orthorhombic Mo7Al in Cmmm, no. 65 was studied in PET-OMat-S (machine-learned potential) (remark: without LO-TO splitting), where its highest zone-center phonon equals 344 cm⁻¹. Within r2SCAN meta-GGA, orthorhombic ZrRhNiCu in Pmmm, no. 47 (remark: without LO-TO splitting) is found to have a highest zone-center phonon of 239 cm⁻¹. monoclinic Li4Sr3SnGeN6 in Cm, no. 8 was studied in DFT (PBEsol) (remark: without LO-TO splitting), where its highest zone-center phonon equals 727 cm⁻¹. Within r2SCAN meta-GGA, tetragonal CuHg2AlS4 in I-42m, no. 121 (with the lattice vectors of CuHg2AlSe4) (remark: without LO-TO splitting) is found to have a highest zone-center phonon of 333 cm⁻¹. orthorhombic RbKAuAs in Ama2, no. 40 was studied in r2SCAN meta-GGA (remark: without LO-TO splitting), where its highest zone-center phonon equals 207 cm⁻¹. Within r2SCAN meta-GGA, orthorhombic HfRhNiCu in Pmmm, no. 47 (-1.6% biaxial strain parallel to (001)) (remark: without LO-TO splitting) is found to have a highest zone-center phonon of 242 cm⁻¹. tetragonal NbPb2CGe2 in I-4m2, no. 119 was studied in HSE06 hybrid DFT (remark: without LO-TO splitting), where its highest zone-center phonon equals 492 cm⁻¹. Within DFT (PBEsol), In2Al2NP3 in Pmm2 (+3% uniaxial strain along [010], other dimensions held) (remark: without LO-TO splitting) is found to have a highest zone-center phonon of 615 cm⁻¹. Within DFT (PBEsol), trigonal SnSiC in P-3m1, no. 164 (remark: without LO-TO splitting) is found to have a highest zone-center phonon of 837 cm⁻¹. hexagonal CuF3 in P6322, no. 182 was studied in r2SCAN meta-GGA (remark: without LO-TO splitting), where its highest zone-center phonon equals 537 cm⁻¹. Within DFT (PBEsol), LuInGa2N4 in P3m1 (remark: without LO-TO splitting) is found to have a highest zone-center phonon of 665 cm⁻¹. Within HSE06 hybrid DFT, monoclinic CuNiGe3O8 in Cm, no. 8 (remark: without LO-TO splitting) is found to have a highest zone-center phonon of 763 cm⁻¹. hexagonal LaPdSi in P-6m2, no. 187 (uniaxial strain ∥ [1-100]: -2.4%) was studied in PET-MAD-S 1.6 (machine-learned potential) (remark: without LO-TO splitting), where its highest zone-center phonon equals 286 cm⁻¹. spinel TiS2 (+6.75% [110]/[001] shear strain) was studied in BEEF-vdW (remark: without LO-TO splitting), where its highest zone-center phonon equals 375 cm⁻¹. Within HSE06 hybrid DFT, Rb4HCl2Br in P2/m (+1% uniaxial strain along [100], other dimensions held) (remark: without LO-TO splitting) is found to have a highest zone-center phonon of 433 cm⁻¹. Within DFT (PBEsol), tetragonal Ni4GaAl3 in P4/mmm, no. 123 (remark: without LO-TO splitting) is found to have a highest zone-center phonon of 367 cm⁻¹. Within PBEsol+SOC, HfPtGa in P-6m2 (remark: without LO-TO splitting) is found to have a highest zone-center phonon of 233 cm⁻¹. Within PET-OMAD-S (machine-learned potential), tetragonal In4PBi2Sb in P-4m2, no. 115 (remark: without LO-TO splitting) is found to have a highest zone-center phonon of 262 cm⁻¹. BaSrCu2S2F2 in P4mm was studied in r2SCAN+D4 (remark: without LO-TO splitting), where its highest zone-center phonon equals 314 cm⁻¹. Within r2SCAN meta-GGA, orthorhombic MoV3C4 in Pmm2, no. 25 (remark: without LO-TO splitting) is found to have a highest zone-center phonon of 700 cm⁻¹. Fe2CrCSn in P4/mmm (-3% uniaxial strain along [001]) was studied in DFT (PBEsol) (remark: without LO-TO splitting), where its highest zone-center phonon equals 766 cm⁻¹. Within PET-MAD-S 1.6 (machine-learned potential), rhombohedral FrYSe2 in R-3m, no. 166 (remark: without LO-TO splitting) is found to have a highest zone-center phonon of 189 cm⁻¹. Within r2SCAN meta-GGA, orthorhombic NbNi3 in Pmmn, no. 59 (+1.6% biaxial strain parallel to (010)) (remark: without LO-TO splitting) is found to have a highest zone-center phonon of 266 cm⁻¹. orthorhombic Ru5Cu3 in Amm2, no. 38 was studied in DFT (PBEsol) (remark: without LO-TO splitting), where its highest zone-center phonon equals 255 cm⁻¹.